Relaxed structures from a DFT study of these cases:
- Pt on Si's site with added H near the interface of SiO2 on Si(001) (model 3)
- Pt on Si's site near the interface of SiO2 on Si(001) (model 3)

They can include metastable forms and reference structures, such as a clean host or a free molecule. Learned potentials proposed many of the starting structures, and made any amorphous part.

A periodic cell (H7O69PtSi132, charge +1), relaxed in r2SCAN:
209
Lattice="10.8886 0 0 0 10.8886 0 0.5359 0.1607 30.0152" pbc="T T T"
O 2.843 8.194 0.133
O 8.354 2.71 0.227
Si 4.426 4.11 0.617
Si 1.684 7.107 0.579
Si 3.958 9.317 0.612
Si 1.317 1.276 0.695
Si 7.282 1.568 0.747
Si 7.484 7.373 0.749
Si 9.168 9.096 0.728
Si 9.467 3.779 0.812
Si 2.849 5.417 1.821
Si 0.126 8.213 1.948
Si 5.612 8.21 1.919
Si 2.865 0.035 1.956
Si 5.715 2.775 2.03
Si 8.358 5.519 1.953
Si 8.337 10.849 2.071
Si 0.087 2.623 2.15
Si 4.258 6.761 3.235
Si 4.277 1.386 3.299
Si 1.534 4.09 3.293
Si 1.495 9.568 3.329
Si 7.024 4.157 3.38
Si 9.759 6.789 3.35
Si 6.884 9.565 3.38
Si 9.676 1.265 3.49
Si 2.898 8.153 4.612
Si 5.582 0.043 4.735
Si 2.914 2.747 4.656
Si 8.343 2.734 4.735
Si 0.212 5.436 4.706
Si 5.598 5.468 4.694
Si 8.328 8.17 4.658
Si 0.192 10.853 4.796
Si 1.571 1.388 6.048
Si 1.566 6.814 6.041
Si 6.981 6.817 6.038
Si 4.229 9.518 6.028
Si 6.971 1.382 6.085
Si 4.26 4.093 6.058
Si 9.739 4.076 6.064
Si 9.681 9.491 6.082
Si 0.216 2.727 7.421
Si 5.631 2.748 7.427
Si 8.359 5.448 7.384
Si 2.905 5.458 7.426
Si 0.184 8.148 7.414
Si 5.616 8.176 7.391
Si 2.904 10.899 7.397
Si 8.342 10.885 7.429
Si 1.538 9.546 8.748
Si 4.274 1.368 8.752
Si 9.746 1.354 8.761
Si 1.552 4.093 8.799
Si 7.03 4.092 8.769
Si 4.272 6.826 8.779
Si 9.715 6.782 8.768
Si 6.969 9.509 8.776
Si 2.937 2.721 10.129
Si 8.421 2.733 10.118
Si 5.661 5.452 10.109
Si 8.346 8.128 10.122
Si 2.905 8.223 10.121
Si 0.19 10.875 10.137
Si 5.624 10.9 10.105
Si 11.069 5.452 10.156
Si 7.041 1.348 11.404
Si 1.581 1.347 11.472
Si 4.329 4.093 11.464
Si 6.985 6.774 11.525
Si 1.534 6.867 11.466
Si 9.696 9.493 11.466
Si 4.252 9.592 11.503
Si 9.736 4.089 11.555
Si 2.987 5.547 12.745
Si 0.312 2.735 12.847
Si 5.762 2.702 12.781
Si 5.654 8.236 12.805
Si 8.337 10.852 12.796
Si 11 8.138 12.866
Si 2.887 10.922 12.923
Si 8.286 5.348 12.952
Si 9.698 1.377 14.057
Si 1.755 4.164 14.129
Si 4.4 1.401 14.165
Si 4.267 6.946 14.161
Si 1.464 9.51 14.2
Si 6.969 9.535 14.229
Si 9.653 6.769 14.286
Pt 6.709 4.212 14.367
Si 3.746 3.398 15.256
Si 8.35 2.716 15.409
H 7.303 5.277 15.523
Si 11.149 5.389 15.492
Si 11.018 10.932 15.539
Si 2.824 8.169 15.594
Si 5.612 10.901 15.605
Si 5.622 5.784 15.741
Si 8.258 8.17 15.664
O 1.173 1.129 16.256
Si 10.049 3.728 16.699
Si 7.227 1.205 16.85
Si 1.703 6.538 16.917
Si 4.007 9.717 16.878
Si 9.396 9.829 16.946
Si 6.769 7.203 17.333
Si 0.786 2.196 17.44
O 8.306 10.976 17.399
Si 3.327 3.916 17.461
O 2.792 5.461 17.52
H 3.065 10.698 17.485
O 2.15 2.912 18.004
H 9.546 4.262 17.976
O 6.63 2.065 18.099
O 0.934 7.237 18.165
O 4.721 3.906 18.287
O 9.901 9.055 18.295
Si 5.3 8.652 18.462
O 10.973 1.284 18.58
Si 6.137 3.382 18.895
O 7.313 4.509 18.86
O 9.414 6.471 18.903
Si 10.496 7.689 18.963
Si 7.845 6.039 19.143
O 5.942 9.875 19.355
O 4.644 7.592 19.537
Si 10.794 1.219 20.187
O 5.813 2.999 20.412
O 10.933 8.077 20.465
O 9.213 1.156 20.571
O 7.67 6.297 20.741
O 0.59 10.727 20.708
O 0.598 2.548 20.754
O 4.559 0.742 20.895
Si 5.581 10.386 20.862
O 3.209 2.955 21.031
Si 4.476 7.644 21.161
Si 4.653 2.307 21.305
O 1.519 4.92 21.443
Si 10.851 9.399 21.405
O 2.954 7.225 21.489
O 6.953 10.879 21.53
Si 1.73 3.303 21.617
O 4.862 9.151 21.63
Si 8.527 0.223 21.718
O 9.276 9.677 21.69
O 5.443 6.615 21.932
Si 6.944 6.078 22.184
Si 2.265 6.037 22.348
O 6.946 4.516 22.627
O 5.15 2.522 22.827
O 0.758 9.139 22.776
O 8.759 0.944 23.133
O 1.519 2.775 23.122
O 3.433 5.228 23.122
O 7.616 6.94 23.377
O 1.291 6.667 23.462
Si 6.177 3.49 23.632
H 1.981 3.193 23.858
Si 0.608 8.044 23.958
O 9.947 7.744 24.192
O 7.184 2.555 24.476
Si 8.068 1.201 24.563
O 5.332 4.391 24.677
Si 3.895 5.117 24.659
Si 8.533 7.2 24.69
O 7.152 10.794 24.942
O 2.741 4.179 25.313
O 4.003 6.578 25.323
O 1.271 8.593 25.306
O 8.725 5.8 25.499
O 9.279 1.426 25.606
O 7.918 8.34 25.671
O 5.405 8.829 25.732
H 2.796 10.56 25.773
Si 6.858 9.537 25.932
O 0.745 2.683 26.184
Si 4.504 7.66 26.423
Si 2.107 9.433 26.409
Si 2.031 3.555 26.624
Si 10.144 2.244 26.69
O 9.351 3.625 27.015
Si 8.968 5.204 26.986
O 3.205 8.399 27.047
O 3.121 2.609 27.346
O 5.295 4.148 27.413
O 6.935 10.156 27.433
O 5.361 6.83 27.531
O 1.098 10.007 27.536
O 1.643 4.793 27.577
O 5.394 1.444 27.721
O 10.188 6.045 27.681
O 7.596 5.398 27.81
O 10.355 1.222 27.937
Si 4.581 2.811 28.006
Si 6.013 5.451 28.085
Si 6.167 0.23 28.481
Si 0.588 5.545 28.537
Si 11.032 10.778 28.583
O 9.931 9.733 29.168
O 1.388 6.744 29.27
H 7.737 7.294 29.332
O 5.105 10.205 29.295
O 7.235 0.927 29.467
O 4.44 3.098 29.598
O 10.933 4.462 29.599
H 2.368 2.356 29.694
O 5.777 5.359 29.695
O 0.969 0.311 29.908

A periodic cell (H7O69PtSi132, charge -2, net moment 1 μB), relaxed in r2SCAN:
209
Lattice="10.8886 0 0 0 10.8886 0 0.5359 0.1607 30.0152" pbc="T T T"
O 2.841 8.188 0.131
O 8.352 2.701 0.223
Si 1.688 7.104 0.616
Si 3.953 9.306 0.644
Si 1.326 1.281 0.729
Si 4.426 4.101 0.652
Si 7.284 1.566 0.779
Si 9.462 3.765 0.838
Si 7.489 7.378 0.781
Si 9.169 9.093 0.759
Si 2.848 5.41 1.844
Si 5.607 8.208 1.939
Si 2.866 0.027 1.975
Si 8.365 5.513 1.96
Si 0.123 8.209 1.969
Si 5.716 2.768 2.053
Si 8.334 10.842 2.092
Si 0.076 2.61 2.17
Si 4.272 1.378 3.319
Si 1.526 4.078 3.31
Si 4.256 6.758 3.258
Si 1.494 9.561 3.349
Si 7.028 4.159 3.391
Si 9.757 6.783 3.368
Si 6.877 9.561 3.402
Si 9.666 1.26 3.517
Si 2.896 8.148 4.621
Si 5.573 0.037 4.749
Si 2.904 2.736 4.659
Si 8.335 2.741 4.74
Si 0.205 5.426 4.717
Si 5.597 5.458 4.701
Si 8.324 8.163 4.657
Si 0.187 10.846 4.805
Si 1.563 6.807 6.046
Si 6.982 6.811 6.045
Si 4.222 9.51 6.045
Si 1.561 1.382 6.063
Si 6.956 1.396 6.085
Si 4.246 4.085 6.054
Si 9.729 4.072 6.081
Si 9.67 9.486 6.084
Si 0.207 2.725 7.432
Si 5.6 2.74 7.429
Si 2.905 5.448 7.418
Si 8.348 5.442 7.401
Si 0.171 8.139 7.408
Si 5.613 8.162 7.393
Si 2.893 10.889 7.41
Si 8.332 10.898 7.409
Si 6.97 9.524 8.749
Si 4.257 1.355 8.776
Si 9.722 1.357 8.767
Si 1.559 4.089 8.802
Si 6.984 4.092 8.77
Si 4.272 6.801 8.782
Si 9.715 6.784 8.778
Si 1.522 9.529 8.754
Si 8.361 2.726 10.105
Si 5.637 5.445 10.149
Si 2.896 8.187 10.109
Si 8.34 8.163 10.096
Si 5.615 10.872 10.107
Si 11.066 10.874 10.136
Si 2.936 2.73 10.156
Si 0.188 5.441 10.156
Si 7.003 1.327 11.421
Si 1.552 1.352 11.482
Si 4.353 4.038 11.538
Si 9.659 4.123 11.497
Si 1.571 6.828 11.496
Si 7 6.827 11.49
Si 4.238 9.543 11.492
Si 9.702 9.49 11.478
Si 11.035 2.711 12.777
Si 2.98 5.477 12.831
Si 5.609 8.177 12.832
Si 8.319 10.841 12.803
Si 5.827 2.7 12.87
Si 8.274 5.449 12.901
Si 11.047 8.148 12.866
Si 2.896 10.893 12.889
Si 4.39 1.332 14.139
Si 9.647 1.357 14.115
Si 1.511 4.119 14.058
Si 9.654 6.812 14.237
Si 1.506 9.504 14.207
Si 6.937 9.528 14.222
Pt 6.916 4.222 14.323
Si 4.361 6.808 14.283
H 4.317 4.16 14.648
Si 3.339 3.149 15.14
Si 8.28 2.712 15.475
Si 11.05 5.393 15.493
Si 11.057 10.948 15.533
Si 2.864 8.122 15.568
Si 8.337 8.242 15.61
Si 5.617 10.899 15.635
Si 6.084 5.807 15.703
O 1.197 1.138 16.293
Si 10.013 3.711 16.735
Si 7.28 1.171 16.904
Si 1.715 6.493 16.854
Si 4.032 9.655 16.878
Si 9.461 9.835 16.916
Si 3.286 3.829 17.344
Si 6.935 7.295 17.312
Si 0.778 2.217 17.45
O 2.804 5.393 17.415
O 8.337 10.913 17.466
H 3.102 10.609 17.551
O 2.139 2.897 18.078
O 4.732 3.808 18.096
H 9.569 4.203 18.055
O 6.702 2.014 18.202
O 1.004 7.158 18.174
O 9.974 9 18.248
Si 5.393 8.634 18.427
O 10.952 1.301 18.599
Si 6.128 3.393 18.814
O 7.28 4.548 18.848
Si 10.561 7.647 18.931
O 9.492 6.419 18.971
Si 7.887 6.061 19.108
O 5.969 9.884 19.357
O 4.764 7.569 19.544
Si 10.762 1.237 20.186
O 5.715 3.122 20.354
O 10.996 8.084 20.439
O 9.183 1.153 20.589
O 7.682 6.308 20.728
O 0.572 10.756 20.725
O 0.531 2.566 20.803
Si 5.58 10.403 20.834
O 4.583 0.78 20.853
O 3.153 2.928 21.08
Si 4.525 7.657 21.142
Si 4.637 2.345 21.258
Si 10.851 9.397 21.365
O 1.512 4.936 21.455
O 3.002 7.21 21.458
Si 1.682 3.315 21.636
O 4.83 9.185 21.612
O 9.265 9.641 21.644
O 6.936 10.87 21.57
Si 8.516 0.189 21.711
O 5.482 6.673 21.994
Si 6.982 6.101 22.168
Si 2.295 6.049 22.329
O 6.967 4.539 22.629
O 5.169 2.539 22.779
O 0.736 9.158 22.76
O 8.786 0.864 23.149
O 3.447 5.228 23.121
O 1.452 2.832 23.16
O 1.339 6.703 23.45
O 7.688 6.94 23.369
Si 6.191 3.491 23.598
H 1.943 3.25 23.875
Si 0.643 8.072 23.946
O 10 7.742 24.255
O 7.205 2.543 24.424
Si 8.081 1.187 24.555
O 5.338 4.361 24.669
Si 3.912 5.108 24.654
Si 8.566 7.203 24.702
O 7.149 10.803 24.973
O 2.747 4.191 25.323
O 4.036 6.566 25.325
O 1.339 8.649 25.267
O 8.737 5.804 25.518
O 9.289 1.439 25.597
O 7.935 8.348 25.669
O 5.42 8.818 25.752
H 2.856 10.582 25.852
Si 6.868 9.537 25.956
O 0.758 2.684 26.193
Si 4.521 7.643 26.437
Si 2.138 9.441 26.429
Si 2.044 3.558 26.637
Si 10.156 2.24 26.694
O 9.362 3.622 27.013
Si 8.984 5.202 27.006
O 3.214 8.376 27.051
O 3.14 2.609 27.341
O 5.319 4.134 27.42
O 5.375 6.812 27.541
O 1.093 9.988 27.533
O 6.94 10.147 27.456
O 1.65 4.789 27.592
O 5.396 1.428 27.734
O 10.207 6.039 27.69
O 7.609 5.389 27.821
O 10.362 1.203 27.923
Si 4.595 2.803 28.025
Si 6.027 5.435 28.112
Si 6.168 0.219 28.515
Si 0.596 5.533 28.571
Si 11.042 10.77 28.599
O 9.944 9.734 29.186
O 1.398 6.729 29.293
O 5.102 10.19 29.309
H 7.733 7.301 29.362
O 7.235 0.928 29.483
O 4.444 3.1 29.604
O 10.924 4.438 29.601
H 2.375 2.376 29.737
O 5.785 5.342 29.711
O 1.005 0.325 29.888

A periodic cell (H7O69PtSi132, charge -2, net moment 1 μB), relaxed in r2SCAN:
209
Lattice="10.8886 0 0 0 10.8886 0 0.5359 0.1607 30.0152" pbc="T T T"
O 2.777 8.189 0.133
O 8.291 2.694 0.239
Si 1.63 7.101 0.625
Si 3.896 9.307 0.631
Si 1.251 1.294 0.746
Si 4.362 4.094 0.663
Si 9.101 9.086 0.745
Si 7.219 1.564 0.799
Si 7.415 7.372 0.781
Si 9.4 3.755 0.861
Si 2.771 5.398 1.849
Si 5.529 8.199 1.943
Si 2.791 0.019 1.969
Si 8.283 5.503 1.966
Si 0.042 8.196 1.967
Si 5.634 2.755 2.068
Si 8.257 10.823 2.095
Si 10.882 2.597 2.203
Si 4.179 1.37 3.332
Si 1.44 4.075 3.325
Si 4.162 6.751 3.26
Si 1.405 9.554 3.342
Si 6.935 4.154 3.401
Si 9.665 6.778 3.376
Si 6.791 9.552 3.409
Si 9.569 1.244 3.532
Si 2.789 8.134 4.619
Si 2.799 2.72 4.676
Si 8.223 2.72 4.747
Si 0.102 5.412 4.727
Si 5.484 5.441 4.705
Si 8.222 8.146 4.669
Si 10.973 10.819 4.808
Si 5.471 10.908 4.757
Si 6.853 6.8 6.047
Si 4.104 9.495 6.045
Si 1.44 1.36 6.068
Si 6.847 1.374 6.106
Si 4.138 4.067 6.071
Si 9.607 4.057 6.081
Si 1.453 6.8 6.054
Si 9.564 9.47 6.1
Si 5.48 2.712 7.45
Si 10.949 2.69 7.427
Si 2.787 5.435 7.428
Si 8.199 5.413 7.39
Si 10.939 8.117 7.426
Si 5.484 8.153 7.402
Si 2.763 10.859 7.411
Si 8.211 10.865 7.437
Si 4.121 1.318 8.779
Si 9.582 1.336 8.802
Si 1.404 4.064 8.767
Si 6.86 4.065 8.795
Si 4.15 6.795 8.8
Si 9.539 6.767 8.756
Si 1.399 9.508 8.779
Si 6.831 9.498 8.782
Si 2.773 2.705 10.107
Si 10.858 5.378 10.09
Si 8.18 8.117 10.131
Si 2.766 8.164 10.142
Si 5.465 10.843 10.145
Si 8.202 2.685 10.162
Si 5.521 5.439 10.162
Si 10.931 10.85 10.161
Si 1.32 6.772 11.378
Si 1.434 1.345 11.479
Si 6.796 1.329 11.502
Si 4.151 4.042 11.463
Si 9.518 4.08 11.536
Si 9.521 9.486 11.489
Si 6.899 6.749 11.578
Si 4.127 9.501 11.562
Si 2.683 5.419 12.674
Si 10.918 2.679 12.802
Si 10.858 8.069 12.802
Si 5.532 2.759 12.881
Si 5.504 8.108 12.919
Si 8.125 10.809 12.862
Si 2.792 10.93 12.906
Si 8.146 5.335 13.03
Si 1.32 9.499 14.021
Si 9.515 1.321 14.115
Si 1.433 4.041 14.1
Si 3.952 6.771 14.087
Si 4.218 1.398 14.284
Si 9.579 6.73 14.273
Si 6.825 9.469 14.356
Pt 6.917 3.886 14.487
H 6.052 2.785 15.296
Si 2.704 8.281 15.398
Si 10.879 10.785 15.405
Si 3.11 3.109 15.495
Si 11.081 5.411 15.542
Si 8.466 2.667 15.731
Si 8.258 8.09 15.69
Si 5.607 0.092 15.754
Si 4.163 5.202 15.816
O 1.122 0.852 16.122
Si 6.329 4.981 16.487
Si 10.27 3.649 16.838
Si 1.801 6.638 16.769
Si 4.079 9.53 16.823
Si 9.479 9.637 16.911
O 2.543 2.713 17.038
O 3.155 5.75 17.05
Si 7.437 1.083 17.132
Si 1.049 2.064 17.198
Si 7.147 6.96 17.488
O 8.428 10.728 17.551
H 3.194 10.316 17.738
O 5.984 3.989 17.774
H 9.963 4.049 18.226
O 1.271 7.126 18.236
O 10.173 8.891 18.209
Si 5.454 8.39 18.342
O 0.66 1.319 18.604
O 7.156 1.83 18.588
Si 6.771 3.354 19.006
Si 10.858 7.658 19.01
O 5.996 9.756 19.142
O 9.852 6.403 19.227
O 7.997 4.37 19.381
Si 8.283 5.996 19.388
O 4.753 7.492 19.542
Si 11.077 1.293 20.141
O 5.777 3.274 20.268
O 9.471 1.155 20.424
O 0.454 8.222 20.453
O 4.803 0.825 20.645
Si 5.743 10.397 20.605
O 0.665 2.687 20.776
O 0.862 10.865 20.837
O 7.92 6.433 20.93
O 3.273 2.913 21.015
Si 4.776 2.368 21.14
Si 4.621 7.702 21.137
O 7.164 10.84 21.215
O 1.697 5.012 21.409
Si 11.104 9.493 21.413
Si 8.706 0.225 21.523
O 5.011 9.241 21.497
Si 1.843 3.391 21.605
O 3.106 7.338 21.574
O 9.499 9.703 21.576
O 5.574 6.705 21.972
Si 7.06 6.162 22.268
Si 2.403 6.115 22.354
O 5.305 2.517 22.671
O 7.027 4.589 22.686
O 0.849 9.202 22.868
O 8.776 0.924 22.98
O 1.605 2.903 23.124
O 3.536 5.27 23.146
O 1.382 6.7 23.455
O 7.637 7.013 23.52
Si 6.245 3.476 23.576
H 2.047 3.333 23.863
Si 0.686 8.055 23.991
O 10.032 7.716 24.245
Si 8.145 1.17 24.44
O 7.253 2.52 24.4
O 5.346 4.265 24.672
Si 3.969 5.099 24.682
Si 8.611 7.228 24.787
O 7.255 10.765 24.9
O 2.758 4.236 25.34
O 4.135 6.547 25.36
O 1.344 8.556 25.362
O 9.379 1.418 25.455
O 8.743 5.805 25.562
O 5.514 8.801 25.73
O 8.053 8.386 25.783
H 2.813 10.563 25.844
Si 6.942 9.559 25.952
O 0.767 2.693 26.143
Si 4.607 7.651 26.448
Si 2.16 9.408 26.47
Si 10.172 2.206 26.616
Si 2.035 3.567 26.627
O 9.351 3.566 26.972
Si 8.971 5.146 27.026
O 3.303 8.395 27.058
O 3.114 2.598 27.327
O 5.264 4.158 27.431
O 6.934 10.217 27.431
O 1.623 4.761 27.618
O 5.448 6.833 27.573
O 1.135 9.938 27.601
O 5.36 1.443 27.74
O 10.177 5.988 27.724
O 10.358 1.145 27.828
O 7.601 5.297 27.857
Si 4.554 2.813 28.027
Si 6.022 5.422 28.142
Si 6.128 0.231 28.512
Si 0.569 5.499 28.6
Si 11.018 10.747 28.588
O 9.902 9.727 29.174
O 1.359 6.716 29.297
O 5.07 10.174 29.292
H 7.651 7.289 29.363
O 7.178 0.931 29.502
O 4.383 3.103 29.604
O 10.898 4.417 29.644
O 5.748 5.328 29.736
H 2.306 2.405 29.773
O 0.919 0.358 29.893

A periodic cell (H7O69PtSi132, charge +1), relaxed in HSE06:
209
Lattice="10.8886 0 0 0 10.8886 0 0.5359 0.1607 30.0152" pbc="T T T"
O 2.859 8.168 0.173
O 8.358 2.693 0.267
Si 4.437 4.104 0.64
Si 1.702 7.082 0.618
Si 1.327 1.246 0.722
Si 3.967 9.292 0.651
Si 7.287 1.551 0.778
Si 9.474 3.757 0.847
Si 7.502 7.354 0.793
Si 9.183 9.082 0.759
Si 2.868 5.402 1.86
Si 8.368 5.494 1.988
Si 0.136 8.189 1.974
Si 5.623 8.188 1.95
Si 2.864 10.889 1.989
Si 5.715 2.754 2.051
Si 8.343 10.83 2.097
Si 0.097 2.597 2.172
Si 4.279 1.36 3.318
Si 1.543 4.065 3.313
Si 4.273 6.742 3.269
Si 7.027 4.13 3.404
Si 9.77 6.766 3.374
Si 1.5 9.537 3.361
Si 6.892 9.544 3.402
Si 9.685 1.242 3.513
Si 2.905 8.127 4.639
Si 2.917 2.718 4.669
Si 0.221 5.41 4.723
Si 5.607 5.44 4.718
Si 8.334 8.144 4.67
Si 8.349 2.708 4.754
Si 0.196 10.827 4.816
Si 5.586 10.908 4.751
Si 4.238 9.493 6.046
Si 1.576 1.362 6.062
Si 6.973 1.355 6.099
Si 4.258 4.065 6.066
Si 9.747 4.051 6.079
Si 1.573 6.784 6.058
Si 6.996 6.789 6.053
Si 9.681 9.464 6.093
Si 0.221 2.702 7.432
Si 5.628 2.725 7.428
Si 2.905 5.421 7.436
Si 8.371 5.421 7.401
Si 0.182 8.118 7.415
Si 5.624 8.14 7.395
Si 2.909 10.874 7.405
Si 8.342 10.855 7.436
Si 1.534 9.515 8.739
Si 9.74 1.332 8.758
Si 4.275 1.35 8.755
Si 1.552 4.064 8.819
Si 7.021 4.069 8.767
Si 4.281 6.783 8.776
Si 9.73 6.755 8.786
Si 6.975 9.471 8.778
Si 2.948 2.702 10.141
Si 8.4 2.706 10.103
Si 5.661 5.42 10.119
Si 8.354 8.096 10.13
Si 2.9 8.172 10.087
Si 0.19 10.851 10.118
Si 5.619 10.864 10.085
Si 0.189 5.427 10.183
Si 7.043 1.293 11.385
Si 4.232 9.549 11.444
Si 1.577 1.318 11.451
Si 4.357 4.049 11.496
Si 9.695 4.062 11.545
Si 1.584 6.824 11.488
Si 6.979 6.75 11.535
Si 9.717 9.463 11.455
Si 5.787 2.627 12.785
Si 0.268 2.704 12.785
Si 3.05 5.522 12.796
Si 11.041 8.123 12.844
Si 5.622 8.224 12.766
Si 8.356 10.826 12.771
Si 2.876 10.854 12.863
Si 8.293 5.351 12.981
Si 9.675 1.38 14.04
Si 4.362 1.3 14.102
Si 1.66 4.145 14.053
Si 9.684 6.775 14.244
Si 4.33 6.962 14.233
Si 1.468 9.502 14.198
Si 6.94 9.537 14.17
Pt 6.676 4.248 14.316
H 4.789 4.081 14.844
Si 3.498 3.186 15.171
Si 8.3 2.779 15.308
Si 11.137 5.393 15.461
Si 11.007 10.943 15.496
Si 6.196 6.172 15.568
Si 2.835 8.177 15.582
Si 8.248 8.159 15.566
Si 5.604 10.881 15.581
O 1.134 1.113 16.284
Si 10.008 3.74 16.635
Si 7.222 1.234 16.779
Si 1.719 6.53 16.865
Si 4.014 9.709 16.874
Si 9.382 9.828 16.875
O 8.304 0.099 17.302
Si 0.733 2.216 17.428
Si 3.292 3.876 17.372
O 2.81 5.434 17.414
Si 6.883 7.313 17.437
H 3.095 10.705 17.488
H 9.479 4.279 17.898
O 2.104 2.929 17.985
O 6.688 2.093 18.055
O 4.744 3.874 18.092
O 0.958 7.22 18.125
O 9.876 8.999 18.191
Si 5.321 8.705 18.479
O 10.9 1.358 18.591
Si 6.128 3.408 18.811
O 7.287 4.555 18.834
O 9.481 6.432 18.938
Si 10.524 7.685 18.916
Si 7.908 6.036 19.174
O 5.924 9.945 19.361
O 4.719 7.618 19.554
Si 10.757 1.29 20.198
O 5.736 3.054 20.318
O 10.965 8.152 20.391
O 9.186 1.222 20.613
O 0.564 10.797 20.695
O 0.566 2.615 20.76
O 7.721 6.278 20.765
O 4.538 0.784 20.882
Si 5.566 10.438 20.87
O 3.174 2.99 21.025
Si 4.523 7.676 21.174
Si 4.625 2.354 21.261
Si 10.837 9.448 21.354
O 1.519 4.967 21.469
O 3.007 7.232 21.48
O 6.936 10.927 21.541
Si 1.708 3.349 21.625
O 4.859 9.196 21.633
O 9.253 9.695 21.609
Si 8.513 0.241 21.723
O 5.509 6.681 21.961
Si 6.992 6.097 22.21
Si 2.291 6.077 22.358
O 6.95 4.539 22.648
O 0.719 9.18 22.733
O 5.158 2.562 22.766
O 1.499 2.809 23.123
O 3.442 5.26 23.142
O 8.77 0.88 23.167
O 7.699 6.94 23.391
O 1.324 6.743 23.451
Si 6.172 3.492 23.618
H 1.946 3.225 23.866
Si 0.634 8.116 23.944
O 9.994 7.789 24.26
O 7.174 2.534 24.435
Si 8.062 1.189 24.577
O 5.313 4.352 24.681
Si 3.893 5.107 24.676
Si 8.58 7.22 24.724
O 7.139 10.799 24.984
O 1.345 8.714 25.241
O 2.723 4.183 25.32
O 4.027 6.554 25.356
O 8.773 5.825 25.534
O 9.263 1.449 25.617
O 7.927 8.352 25.684
O 5.414 8.809 25.766
H 2.867 10.619 25.892
Si 6.856 9.534 25.964
O 0.749 2.668 26.203
Si 2.14 9.466 26.43
Si 4.508 7.643 26.453
Si 2.03 3.549 26.636
Si 10.145 2.24 26.705
O 9.369 3.63 27.033
Si 8.988 5.208 27.017
O 3.199 8.384 27.05
O 3.135 2.619 27.352
O 5.322 4.132 27.437
O 1.087 9.984 27.544
O 6.923 10.149 27.465
O 1.632 4.775 27.595
O 5.354 6.813 27.566
O 10.196 6.038 27.736
O 5.384 1.432 27.77
O 7.603 5.403 27.815
O 10.349 1.197 27.933
Si 4.585 2.81 28.031
Si 6.025 5.44 28.11
Si 6.164 0.22 28.521
Si 0.597 5.522 28.578
Si 11.031 10.763 28.594
O 9.942 9.72 29.2
O 1.415 6.703 29.314
O 5.116 10.192 29.343
H 7.76 7.266 29.378
O 7.237 0.915 29.498
O 4.426 3.115 29.615
O 10.941 4.441 29.636
H 2.414 2.322 29.74
O 5.799 5.341 29.718
O 0.976 0.309 29.906
